Br4ClCs2HfI in I4mm, No. 107 / PET-OMat-S+D3(BJ) (machine-learned potential) / Debye temperature (elastic) 112.5 K
Al7Cu2Sc3 in C2/m, No. 12, germanium substituting for aluminum (6-fold site), substitution level 1/21 / DFT (LDA) (remark: doubtful: it includes the strain energy of another functional's geometry) / substitution energy E_sub 0.13 eV
CdP2Si chalcopyrite, sodium substituting for cadmium, substitution level 1/8 / DFT-HSE06 (remark: doubtful: it includes the strain energy of another functional's geometry) / substitution energy E_sub 1.39 eV
NbTa6 in R-3, No. 148, (10-11) surface plane, 8.2 Å slab / DFT-PBEsol / surface energy per unit area 2.88 J/m²
Ru5Ni in R32, Co substituting for Ni, 1 in 4 / DFT (LDA) / mean density of states in a window of roughly ±0.4 eV centred on E_F 0.990 states/eV per atom
Cu2S4V in P-42m, No. 111 / optB86b-vdW (remark: doubtful: it includes the strain energy of another functional's geometry) / formation energy per atom -0.60 eV atom⁻¹
Al4Ge2La2Ni in I4/mmm, No. 139, (100) surface plane, 4.2 Å slab / DFT-PBEsol / work function φ 3.66 eV
Zr3FeCu in C2/m, (100) surface, 3.9 Å film / DFT-r2SCAN / surface energy per unit area 1.83 J/m²
Ta3NbN4O4 in C2 / DFT-HSE06 (remark: doubtful: it includes the strain energy of another functional's geometry) / TaNO–NbNO mixing energy (I41md endmembers as reference) 0.084 meV atom⁻¹
B2IrLaRu in I-4m2, No. 119 / DFT-r2SCAN / mean density of states in a window of roughly ±0.2 eV centred on E_F 0.243 states/eV per atom
Mn2CoAl in F-43m, Mg substituting for Mn (next to 4 Co and 4 Mn), 1 in 16 / r2SCAN+rVV10 (remark: doubtful: the run may have ended in a false, metastable or unconverged electronic or spin state) / net magnetic moment of the simulation cell (spin only) 59 Bohr magnetons / maximum site-projected spin moment 3.612 Bohr magnetons
CuLaMgZn in F-43m, No. 216 / MS-PBEl / mean density of states in a window of roughly ±0.2 eV centred on E_F 0.491 states/eV per atom / mean Fermi speed 4.461 10⁵ m/s
Cu3S4Sb in Pmn21, No. 31, indium substituting for antimony, substitution level 1/4 / r2SCAN+D3(BJ) (remark: doubtful: it includes the strain energy of another functional's geometry) / substitution energy E_sub -1.36 eV
CoPt4Zn in P4/mmm, No. 123, (110) surface plane, 3.9 Å slab / DFT-r2SCAN / mean density of states in a window of roughly ±0.2 eV centred on E_F 0.807 states/eV per atom / spin polarization near the Fermi level -29.02 % / maximum site-projected spin moment 2.280 Bohr magnetons
AuSc4Se3 in P2/c, No. 13, (010) surface plane, 7.7 Å slab / DFT-HSE06 / computed VBM–CBM gap 0.00 eV
ordered LaAl2Sn1.5Si0.5 in Amm2, No. 38 / DFT-r2SCAN / V/N 23.7 Å³ per atom
MgNiY2 in P4/mmm, No. 123 / DFT-HSE06 / mean density of states in a window of roughly ±0.4 eV centred on E_F 0.575 states/eV per atom / arithmetic mean of the Voigt and Reuss shear moduli 25.43 GPa / Young's modulus (Voigt–Reuss–Hill average) 65.71 GPa / elastic constant C11 114.8 GPa / elastic constant C12 25.99 GPa / elastic constant C13 40.67 GPa
Br2PdSe6 in P-1, No. 2, chlorine substituting for bromine, substitution level 1/6 / DD-r2SCANH / computed largest gap near E_F 1.758 eV / computed energy separation between the highest filled and lowest empty states 1.758 eV
FeN2 in Pnnm, No. 58, (010) surface plane, 11.4 Å slab / DFT-PBEsol / work function φ 4.20 eV
AgAuCa6 in I4/mmm, No. 139 / DFT-PBEsol / mean density of states in a window of roughly ±0.2 eV centred on E_F 0.910 states/eV per atom / arithmetic mean of the Voigt and Reuss shear moduli 13.56 GPa / Young's modulus (Voigt–Reuss–Hill average) 34.83 GPa / elastic constant C11 42.26 GPa / elastic constant C12 22.28 GPa / elastic constant C13 19.37 GPa
AlO3Sc perovskite, selenium substituting for aluminum, substitution level 1/8 / r2SCAN+rVV10 / net magnetic moment of the simulation cell (spin only) 1 Bohr magnetons / maximum site-projected spin moment 0.293 Bohr magnetons
RuV2 in P-3m1, No. 164, (10-10) surface plane, 10.9 Å slab / DFT-HSE06 (remark: doubtful: it includes the strain energy of another functional's geometry) / surface energy per unit area 3.38 J/m²
Cr5MnSi2 in P-4m2, No. 115, neutral chromium vacancy (site 1 of 2), 32-atom supercell / DFT-r2SCAN (remark: doubtful) / mean density of states in a window of roughly ±0.4 eV centred on E_F 0.689 states/eV per atom / spin polarization near the Fermi level 8.32 % / net magnetic moment of the simulation cell (spin only) 3.764 Bohr magnetons / maximum site-projected spin moment 2.666 Bohr magnetons
Ge5Si in P31m / r2SCAN+D3(BJ)-ATM / computed largest gap near E_F 0.293 eV / computed energy separation between the highest filled and lowest empty states 0.293 eV
HfN6Nb3Ta2 in P-6m2, No. 187, neutral interstitial nitrogen, 48-atom supercell / r2SCAN+SOC / mean density of states in a window of roughly ±0.4 eV centred on E_F 0.209 states/eV per atom
LaOSn in P4/nmm, No. 129, (100) surface plane, 4.0 Å slab / DFT-HSE06 (remark: doubtful) / mean density of states in a window of roughly ±0.2 eV centred on E_F 0.158 states/eV per atom
In3Au4Sb3Bi2 in Cm, Pb substituting for Bi (next to 4 Au and 6 Sb), 1 in 6 / DFT-PBEsol / mean density of states in a window of roughly ±0.4 eV centred on E_F 0.384 states/eV per atom
YCd2BiO6 in R3, neutral H interstitial, 30-atom cell, from the pure elements / vdW-DF2 (remark: doubtful: it includes the strain energy of another functional's geometry) / formation enthalpy 0.15 eV
heterogenite (CoHO2) in R-3m, No. 166, (10-10) surface plane, 8.2 Å slab / DFT-PBEsol / surface energy per unit area 2.45 J/m²
GeNaO5Sb in C2/c, No. 15, gallium substituting for germanium, substitution level 1/6 / DFT-r2SCAN / substitution energy E_sub 2.02 eV
PtRh2 in P-3m1, No. 164 / r2SCAN+SOC / formation energy per atom -0.01 eV atom⁻¹
GeNiPdSiTi in Imm2, No. 44 / DFT-PBEsol / V/N 14.3 Å³ per atom